Formula	System	Method	Remark	⁷³Ge NQCC (eQV_zz/h) [MHz]	net spin within the atom's Voronoi cell [electrons]
quartz-type germanium dioxide	V(O), charge +1, spin 1/2, about C1 symmetry, nucleus: Ge with 4 O at 1.70 to 1.92 Å, part of the defect, 4.39 Å from the atom with the most spin	PBEsol on HSE06 geometries	this charge is never the stable one	-58.0	0.002